Relaxed structures from a DFT study of interstitial O near the interface of orthorhombic Hf0.5Zr0.5O2(100) on amorphous SiO2

They can include metastable forms and reference structures, such as a clean host or a free molecule. Learned potentials proposed many of the starting structures, and made any amorphous part.

A periodic cell (Hf50O349Si74Zr50, charge -2), relaxed in HSE06:
523
Lattice="11.3553 11.343 0 -11.2586 11.343 0 0 0 25.8547" pbc="T T T"
O -1.609 7.977 0.026
O -1.568 19.33 0.029
O -0.092 10.238 0.057
O -4.51 12.402 0.146
O -0.051 21.593 0.051
O 2.893 5.999 0.166
O -6.349 7.64 0.249
O 4.958 7.647 0.249
O 6.795 12.404 0.186
O 2.934 17.341 0.173
O 0.359 6.78 0.324
O -4.035 8.842 0.259
O 7.271 8.849 0.264
O -1.939 13.214 0.257
O 9.365 13.225 0.278
O 0.396 18.128 0.327
O -8.854 10.926 0.375
O 2.462 10.923 0.39
O -6.337 15.495 0.39
O 4.955 15.479 0.404
Zr -2.144 15.464 0.948
Zr -2.189 4.123 0.962
Hf 1.105 4.974 0.974
Zr -8.849 13.173 0.967
Zr 2.46 13.175 0.965
Hf 1.144 16.317 0.964
Hf -7.744 9.309 1.089
Hf 3.566 9.303 1.096
Zr -0.008 8.585 1.221
Zr 0.037 19.938 1.217
Zr 4.65 5.838 1.319
Zr -4.469 10.696 1.278
Zr 6.838 10.689 1.302
Hf -5.344 14.128 1.345
Zr 4.702 17.176 1.315
Hf -3.077 7.394 1.412
Hf -0.798 11.939 1.436
Hf 10.509 11.946 1.446
Hf 5.96 14.126 1.371
Hf -3.03 18.742 1.416
O -2.515 10.742 1.738
O -0.395 3.707 1.845
O 8.794 10.75 1.754
O -7.015 12.968 1.778
O 4.291 12.959 1.786
O -0.351 15.049 1.832
O -4.709 6.199 1.87
O 1.863 8.458 1.897
O -4.668 17.558 1.878
O 1.909 19.804 1.89
O 2.01 3.405 2.44
O -5.983 10.09 2.403
O 5.32 10.084 2.418
O -3.578 14.674 2.412
O 7.737 14.667 2.432
O 2.061 14.75 2.43
O 0.931 1.09 2.458
O 0.98 12.431 2.452
O -2.416 5.611 2.59
O -1.402 7.929 2.574
O -2.374 16.955 2.585
O -1.352 19.273 2.571
O 3.185 5.585 2.657
O -7.157 7.921 2.669
O 4.152 7.914 2.68
O -0.283 10.231 2.693
O -4.784 12.37 2.717
O 3.247 16.928 2.658
O -0.232 21.576 2.695
O 6.52 12.364 2.753
O 0.699 6.154 2.937
O 0.751 17.49 2.928
O -3.818 8.686 2.96
O 7.488 8.701 2.961
O -8.289 10.747 3.013
O 3.018 10.738 3.022
O -5.975 15.406 2.98
O 5.341 15.399 2.991
O -1.516 1.633 3.102
O -1.473 12.975 3.082
Zr 0.25 2.851 3.627
Zr 2.418 7.33 3.639
Zr -6.656 11.861 3.62
Zr 4.641 11.85 3.63
Zr 0.302 14.191 3.616
Zr 2.469 18.668 3.629
Zr -4.244 5.121 3.663
Zr -2.042 9.694 3.737
Zr 9.27 9.693 3.744
Zr -4.204 16.466 3.657
Hf 3.422 4.083 4.024
Hf -1.004 6.306 4.035
Hf -5.654 8.592 3.971
Hf 5.654 8.592 3.985
Hf -10.045 10.879 3.987
Hf 1.257 10.879 3.989
Hf -3.314 13.16 4.009
Hf 7.998 13.157 4.033
Hf 3.477 15.424 4.021
Hf -0.954 17.639 4.024
O -7.755 13.34 4.449
O -0.959 4.25 4.522
O -5.473 6.535 4.463
O 5.838 6.539 4.478
O 1.259 8.798 4.509
O -3.212 11.11 4.505
O 8.114 11.107 4.535
O 3.564 13.339 4.452
O -0.917 15.587 4.506
O 1.311 20.143 4.501
O 0.508 1.282 5.021
O -6.247 10.344 5.016
O 5.07 10.348 5.034
O 0.561 12.627 5.008
O -3.969 14.905 5.039
O 2.75 5.823 5.124
O -1.734 8.103 5.068
O 7.351 14.907 5.056
O 2.808 17.159 5.112
O -1.687 19.435 5.059
O 1.679 3.557 5.229
O -2.828 5.832 5.224
O 1.727 14.897 5.204
O -2.781 17.164 5.223
O -7.353 8.074 5.265
O 3.958 8.083 5.282
O -0.58 10.375 5.266
O -5.084 12.642 5.294
O 6.256 12.636 5.341
O -0.533 21.717 5.278
O 0.188 6.545 5.718
O -4.34 8.827 5.66
O 6.98 8.826 5.666
O -8.825 11.097 5.699
O 2.486 11.097 5.702
O -2.089 13.375 5.718
O 9.231 13.376 5.749
O -6.576 15.62 5.697
O 4.742 15.608 5.699
O 0.248 17.883 5.698
Zr -2.201 4.093 6.311
Zr 4.566 6.351 6.304
Zr 0.07 8.649 6.296
Zr -4.461 10.899 6.284
Zr 6.854 10.89 6.304
Zr -8.967 13.146 6.285
Zr 2.356 13.153 6.285
Zr -2.154 15.419 6.302
Zr 4.625 17.686 6.29
Zr 0.125 19.968 6.284
Hf -3.183 7.449 6.615
Hf -7.67 9.675 6.615
Hf 3.642 9.693 6.635
Hf -0.899 11.982 6.606
Hf 10.407 11.975 6.622
Hf -5.414 14.223 6.646
Hf -3.135 18.765 6.607
Hf 1.355 5.148 6.671
Hf 5.906 14.225 6.671
Hf 1.415 16.477 6.652
O -4.876 6.254 7.101
O 1.917 8.573 7.136
O -2.63 10.828 7.133
O -0.319 15.348 7.146
O -4.842 17.595 7.115
O 1.963 19.912 7.133
O -0.366 3.996 7.17
O 8.678 10.841 7.185
O -7.148 13.109 7.17
O 4.189 13.091 7.171
O 0.82 1.14 7.59
O -5.914 10.236 7.631
O 5.405 10.237 7.65
O 0.871 12.496 7.563
O -1.361 19.291 7.641
O 3.135 5.678 7.698
O -1.407 7.981 7.656
O -3.651 14.782 7.694
O 7.683 14.787 7.711
O 3.192 17.012 7.669
O -2.526 5.71 7.846
O -0.27 10.252 7.843
O -2.499 17.034 7.846
O -0.229 21.563 7.833
O 1.97 3.412 7.937
O -7.052 7.979 7.864
O 4.254 7.995 7.886
O -4.777 12.51 7.897
O 2.052 14.742 7.88
O 6.566 12.514 7.982
O 0.749 6.297 8.339
O -3.787 8.571 8.325
O 7.519 8.579 8.315
O -8.257 10.837 8.346
O -1.501 13.084 8.348
O 0.807 17.608 8.329
O -1.533 1.778 8.407
O 3.061 10.839 8.374
O -6.031 15.316 8.4
O 5.307 15.327 8.395
Zr -4.362 5.234 8.912
Zr 2.475 7.469 8.903
Zr 9.227 9.719 8.894
Zr -2.077 9.807 8.918
Zr -6.528 11.994 8.937
Zr 0.242 14.22 8.934
Zr -4.327 16.559 8.921
Zr 2.553 18.749 8.902
Zr 0.169 2.897 8.957
Zr 4.778 12.004 8.978
Hf -1.101 6.474 9.203
Hf -10.087 10.813 9.159
Hf 1.213 10.879 9.205
Hf -1.034 17.718 9.207
Hf 3.411 4.063 9.349
Hf -5.606 8.689 9.273
Hf 5.702 8.715 9.295
Hf -3.336 13.238 9.297
Hf 3.475 15.38 9.345
Hf 7.984 13.275 9.355
O -5.612 6.602 9.668
O 5.702 6.62 9.687
O 1.18 8.805 9.663
O 1.275 20.105 9.659
O -0.969 4.395 9.828
O -3.235 11.216 9.825
O -0.982 15.673 9.805
O 8.332 11.285 9.963
O -7.752 13.326 9.962
O 3.623 13.353 9.971
O 0.62 1.215 10.102
O 0.801 12.639 10.061
O -6.204 10.453 10.207
O 5.192 10.484 10.236
O 2.818 17.159 10.238
O -1.657 19.463 10.225
O 2.718 5.859 10.256
O -1.714 8.229 10.254
O -2.88 6.013 10.404
O -0.635 10.521 10.425
O -3.986 15.029 10.394
O 7.38 15.071 10.395
O -2.852 17.282 10.411
O -0.537 21.689 10.367
O 1.622 14.934 10.497
O 1.598 3.563 10.628
O -7.431 8.186 10.554
O 3.89 8.234 10.559
O -5.138 12.81 10.56
O 6.275 12.802 10.629
O 7.044 8.957 10.929
O -2.104 13.487 10.94
O 0.012 6.615 11.01
O -4.393 8.896 10.952
O 4.732 15.641 11.048
O -6.619 15.676 11.037
O 0.085 17.841 11.023
O -2.12 2.228 11.122
O -9.019 10.869 11.108
O 2.255 10.866 11.144
Zr 0.17 19.954 11.441
Zr -2.254 4.306 11.488
Zr 4.444 6.447 11.455
Zr 0.106 8.778 11.461
Zr -9.084 12.907 11.501
Zr -2.232 15.559 11.478
Zr 4.504 17.731 11.451
Zr -4.648 10.949 11.594
Hf 10.048 11.754 11.647
Zr 2.225 13.035 11.586
Zr 6.753 10.966 11.679
Hf 1.207 5.307 11.846
Hf -3.024 18.881 11.835
Hf -3.08 7.603 11.855
Hf 1.275 16.471 11.948
Hf -1.387 11.833 11.982
Hf -5.381 14.4 12.073
Hf 5.999 14.4 12.124
O -4.915 6.358 12.157
O 6.375 6.404 12.151
O 1.794 8.308 12.304
Hf -7.958 9.492 12.297
Hf 3.309 9.588 12.343
O 1.84 19.635 12.321
O -0.44 4.011 12.52
O -2.944 10.791 12.473
O -0.432 15.26 12.526
O 0.274 1.499 12.6
O 8.476 11.126 12.578
O 0.48 12.804 12.596
O 2.983 5.85 12.821
O 3.015 17.264 12.807
O -1.389 8.18 12.901
O 3.592 12.321 12.938
O -1.37 19.528 12.887
O -0.293 21.683 12.936
O -2.511 5.835 12.984
O -0.34 10.335 13.039
O -7.792 12.384 12.96
O 2.248 14.717 12.967
O -2.478 17.133 12.978
O -6.175 10.407 13.06
O 5.201 10.389 13.094
O -5.177 12.607 13.075
O 6.198 12.601 13.125
O -3.769 3.81 13.218
O -6.671 7.742 13.185
O 4.614 7.748 13.204
O -3.877 15.195 13.194
O 1.889 3.291 13.28
Si 0.282 2.883 13.407
O 7.3 8.294 13.522
O -1.755 13.177 13.498
Si -0.343 13.916 13.463
Si -5.195 7.212 13.573
Si 6.107 7.259 13.571
O -4.009 8.253 13.564
O -6.729 14.783 13.564
O 4.761 14.797 13.629
Si -6.468 11.868 13.75
O 0.794 5.873 13.779
Si 4.895 11.862 13.776
O 0.836 17.171 13.82
Si -0.919 20.635 14.008
Si -3.46 5.165 14.138
Si -0.972 9.249 14.064
Si -3.457 16.504 14.127
O -8.581 9.866 14.181
O 2.695 9.885 14.232
Si 3.269 14.871 14.239
Si 2.271 6.15 14.319
Si 2.319 17.467 14.328
Si 3.166 3.53 14.374
O -4.802 5.995 14.615
O -4.763 17.389 14.616
O 0.354 20.095 14.828
O -0.269 2.68 14.865
O 0.296 8.71 14.89
O 0.254 14.13 14.923
O 9.211 9.599 15.131
O 3.014 16.231 15.096
O 2.897 4.911 15.16
O 2.528 7.452 15.216
Si 1.869 8.94 15.225
O -2.12 9.575 15.155
O 2.564 18.786 15.212
Si 1.931 20.279 15.172
O -6.482 12.029 15.379
O 4.87 12.039 15.404
O 2.979 13.722 15.367
O -2.58 5.016 15.487
O -8.366 13.73 15.492
O -2.572 16.326 15.473
O -10.911 11.64 15.99
O 0.495 11.673 16.039
Si -0.252 1.772 16.196
Si 0.009 13.201 16.208
Si 4.174 13.221 16.31
Si -7.12 13.181 16.352
O -1.722 18.683 16.447
O -1.769 7.366 16.514
O -1.581 13.098 16.533
O -6.133 14.469 16.544
O 5.134 14.526 16.535
O 9.552 12.937 16.608
Si -2.022 20.272 16.617
Si -1.891 5.778 16.747
Si -2.09 8.953 16.656
Si -1.837 17.093 16.708
O 1.847 20.904 16.691
O 1.775 9.54 16.753
O -0.445 16.335 17.047
O -0.501 5.017 17.09
Si 0.606 21.832 17.143
Si 0.553 10.515 17.181
O 0.539 2.634 17.312
O -3.519 9.148 17.449
O 7.814 9.133 17.423
O -0.867 9.725 17.408
O 0.726 14.007 17.417
O -3.699 14.372 17.36
O 7.553 14.435 17.361
O -0.791 21.014 17.393
O 3.714 12.79 17.823
Si -2.431 13.519 17.826
Si -5.16 14.876 17.767
Si 6.084 14.939 17.762
O -7.554 12.742 17.861
Si 8.748 13.516 17.877
Si -0.219 3.803 18.135
O -2.685 5.568 18.123
Si -0.119 15.174 18.144
O -2.608 16.908 18.104
O -5.129 16.451 18.169
O 6.137 16.513 18.176
O -10.433 11.32 18.503
O 0.812 11.34 18.556
O -2.957 12.209 18.601
O -1.562 3.085 18.724
O 8.136 12.281 18.702
O -1.457 14.447 18.739
Si -4.227 8.92 18.913
Si 7.104 8.902 18.886
Si -3.973 5.819 19.023
O 5.592 14.098 19.05
Si -3.897 17.135 19.007
O -5.651 14.037 19.059
O -5.841 9.046 19.205
O 5.492 9.056 19.178
O -3.979 7.39 19.324
O 7.318 7.366 19.288
Si -6.984 13.172 19.333
Si 4.267 13.212 19.302
O 0.672 4.302 19.36
O 0.729 15.74 19.364
O 1.309 6.864 19.696
O 1.369 18.28 19.726
O 7.823 9.941 19.898
O -3.538 9.988 19.911
O 0.595 9.333 20.05
Si 0.318 10.905 20.025
Si -2.769 11.402 19.979
Si 8.513 11.393 19.99
Si 0.382 22.303 19.981
O 10.088 11.253 20.101
O -6.576 11.843 20.129
O 4.689 11.886 20.103
O 0.619 20.731 20.101
O -1.232 11.144 20.274
O -3.843 5.071 20.441
Si 1.176 5.407 20.389
O 3.114 8.695 20.408
O -7.921 13.999 20.383
O 3.324 14.028 20.363
O -3.765 16.415 20.441
Si 1.243 16.817 20.404
O -8.205 8.76 20.465
Si 1.581 8.202 20.568
Si -6.598 8.798 20.639
Si 4.716 8.797 20.601
Si 1.618 19.608 20.614
O 2.64 5.066 20.939
O 2.709 16.463 20.944
O -10.253 11.793 21.144
O 1.073 11.727 21.169
O -3.306 12.315 21.177
O -6.16 15.715 21.22
O 5.138 15.664 21.249
O 8.052 12.194 21.29
Si 3.595 3.888 21.437
O -6.106 7.444 21.38
O 5.226 7.466 21.368
Si 3.614 15.239 21.433
O 0.201 5.513 21.682
O -6.204 9.943 21.719
O 5.077 9.963 21.668
Si -6.565 11.504 21.716
Si 4.726 11.527 21.684
Si 6.641 15.948 21.712
Si -4.659 15.979 21.71
O 0.259 16.899 21.689
O 1.089 7.927 22.091
O 1.124 19.318 22.132
O -4.029 14.625 22.295
O 7.313 14.595 22.258
O -7.987 11.748 22.382
O 3.328 11.769 22.396
Si -4.015 13.026 22.407
Si 7.297 12.999 22.429
O -5.507 12.421 22.517
O 5.792 12.43 22.492
Si -9.557 11.993 22.575
Si 1.754 11.968 22.593
O -4.798 5.758 22.849
Si 0.475 6.618 22.844
O -4.74 17.134 22.843
Si -5.829 7.009 22.918
Si 5.482 7.038 22.911
Si 0.516 17.993 22.861
O 3.392 3.641 23.031
O 3.384 14.988 23.021
O 1.406 2.128 23.163
O 1.425 13.442 23.174
O 4.108 6.686 23.663
O -0.882 6.768 23.7
O -10.077 10.921 23.683
O 1.257 10.887 23.7
O 4.155 18.007 23.678
O -0.847 18.13 23.705
O -5.124 8.205 23.771
O 6.176 8.236 23.769
O -3.169 12.728 23.76
O 8.113 12.727 23.801
O 1.642 6.221 23.866
O 1.68 17.577 23.877
Si 2.517 2.843 24.148
Si 2.535 14.177 24.144
Si 2.85 6.949 24.685
Si 2.897 18.289 24.693
O -7.949 13.072 24.982
O 3.347 13.075 24.978
O 2.688 8.473 25.182
O 2.741 19.817 25.179
Si -1.098 6.44 25.291
Si -5.42 8.668 25.274
Si 5.885 8.681 25.279
Si -10.164 11.094 25.273
Si 1.156 11.078 25.285
Si -3.317 13.237 25.267
Si 7.979 13.242 25.302
Si -1.061 17.792 25.294
O 1.879 3.577 25.5
O -0.611 4.799 25.546
O 1.906 14.917 25.495
O -0.572 16.15 25.535
O -6.088 10.094 25.647
O -3.799 14.739 25.627
O 5.217 10.104 25.664
O 7.497 14.744 25.654
O 0.59 1.215 25.79
O -2.65 5.893 25.831
O 0.644 12.544 25.788
O -2.61 17.243 25.833
